First-principles data

Hg substituting for Al (site 1 of 2) in Li9Al4 (P-1) (1 in 8) was studied in PBE, where its DOS within ~0.4 eV of E_F equals 0.288 states/eV per atom.
Within PBE, a neutral Si-on-Co antisite in CoNiSi4 (C2/m) (36-atom cell) is found to have a DOS within ~0.4 eV of E_F of 0.281 states/eV per atom.